Simulation summary

| Formula | Symmetry | System | Method | Remark | Specific surface energy [J/m²] | experiment |
|---|---|---|---|---|---|---|
| ordered Hf0.5Ti0.5O2 | #13 | (001)-oriented surface, 10.2-Å-thick slab | MACE-MPA-0+D3(BJ) (machine-learned potential) | doubtful: this method may have relaxed the cell to another structure than the given one | 1.69 | - |
| Li2ZnGe | F-43m | (110) surface, 8.6 Å film | PBE | doubtful: it includes the strain energy of another functional's geometry | 0.60 | - |
| nickel | - | (001)-oriented surface, 5.3-Å-thick slab | PET-OMat-S (machine-learned potential) | - | 2.46 | Ni (Fm-3m): mean surface energy = 1.86 J/m² |
| Cd3 S1 Se1 Te1 | #44 | (100)-oriented surface, 4.4-Å-thick slab | PBEsol | doubtful: it includes the strain energy of another functional's geometry | 0.27 | - |
| rock-salt calcium telluride | #225 | (110)-oriented surface, 6.7-Å-thick slab | PET-OMat-S (machine-learned potential) | - | 0.65 | - |
| antifluorite lithium selenide | #225 | (110)-oriented surface, 17.0-Å-thick slab | PBE | - | 0.43 | - |
| O5 Ti1 W1 | #31 | (100)-oriented surface, 7.6-Å-thick slab | PBE | - | 0.43 | - |
| SrTaNO2 | Pmc21 | (010) surface, 11.5 Å film | MACE-MPA-0 (machine-learned potential) | - | 1.40 | - |
| gamma-TiCu | P4/nmm | (100) surface, 4.7 Å film | PET-MAD-S 1.6 (machine-learned potential) | - | 2.33 | - |
| In1 Lu1 O3 | #148 | (0001)-oriented surface, 9.8-Å-thick slab | r²SCAN | - | 1.78 | - |
| AlH3 | Pnnm | (001) surface, 8.6 Å film | PBE | doubtful: it includes the strain energy of another functional's geometry | 0.82 | - |
| C2 Si1 Ta1 | #160 | (11-20)-oriented surface, 9.6-Å-thick slab | PET-OMat-S (machine-learned potential) | - | 1.86 | - |
| PbCd4S5 | C2/m | (010) surface, 3.9 Å film | PBEsol | - | 0.40 | - |
| zirconium nitride | #194 | (10-10)-oriented surface, 5.5-Å-thick slab | PET-OMAD-S (machine-learned potential) | - | 2.05 | - |
| Ag1 Cu2 Sn1 | #11 | (010)-oriented surface, 8.7-Å-thick slab | r²SCAN | doubtful: it includes the strain energy of another functional's geometry | 0.73 | - |
| ordered Cd0.5Zn0.5Te | #156 | (11-20)-oriented surface, 6.8-Å-thick slab | PBE+D3(BJ) | doubtful: it includes the strain energy of another functional's geometry | 0.41 | - |
| calcium chloride | #225 | (111)-oriented surface, 11.5-Å-thick slab | PBE | doubtful: it includes the strain energy of another functional's geometry | 0.14 | - |
| C1 Ge1 Si2 | #31 | (100)-oriented surface, 10.1-Å-thick slab | revPBE | doubtful: it includes the strain energy of another functional's geometry | 0.79 | - |
| Al1 As1 B1 Bi1 | #160 | (11-20)-oriented surface, 7.9-Å-thick slab | PBEsol | - | 0.74 | - |
| As2 Sc1 Y1 | #123 | (110)-oriented surface, 11.2-Å-thick slab | PBEsol | - | 0.74 | - |
| gallium arsenide | - | (110)-oriented surface, 22.0-Å-thick slab | PBE | doubtful: it includes the strain energy of another functional's geometry | 0.60 | surface energy = 0.76 J/m² (single crystal, (110) face, double cantilever beam) |
| indium(I) chloride | #63 | (001)-oriented surface, 9.0-Å-thick slab | rSCAN | doubtful: it includes the strain energy of another functional's geometry | 0.13 | - |
| Al1 Cu1 Ru2 | #31 | (100)-oriented surface, 4.3-Å-thick slab | PBEsol | - | 1.80 | - |
| MgZn2O3 | Imm2 | (010) surface, 19.6 Å film | SevenNet-l3i5 (machine-learned potential) | - | 0.89 | - |
| F6 Pd1 Pt1 | #148 | (11-20)-oriented surface, 13.2-Å-thick slab | r²SCAN | doubtful: it includes the strain energy of another functional's geometry | 0.52 | - |
| PtPdSe4 | P21/c | (010) surface, 5.9 Å film | PBEsol | - | 0.38 | - |
| tetragonal lanthanum oxychloride | #129 | (101)-oriented surface, 14.2-Å-thick slab | BLYP | doubtful: it includes the strain energy of another functional's geometry | 0.67 | - |
| N3 Nb2 Ti1 | #63 | (010)-oriented surface, 22.9-Å-thick slab | vdW-DF-C09 | doubtful: it includes the strain energy of another functional's geometry | 2.79 | - |
| Ag2 In3 | #164 | (0001)-oriented surface, 17.5-Å-thick slab | MACE-MPA-0 (machine-learned potential) | - | 0.45 | - |
| Cl6 Cs2 Ta1 | #225 | (111)-oriented surface, 12.3-Å-thick slab | r²SCAN | doubtful: it includes the strain energy of another functional's geometry | 0.09 | - |
| Cd3 S2 Se1 | #36 | (110)-oriented surface, 6.3-Å-thick slab | Stillinger-Weber (force field) | - | 0.86 | - |
| hexagonal lanthanum oxysulfide | - | (10-11)-oriented surface, 12.4-Å-thick slab | r²SCAN | - | 0.63 | - |